Calculated properties

[r²SCAN] orthorhombic Tc6W42Si11 (Pmm2, no. 25): volume = 15 Å3/atom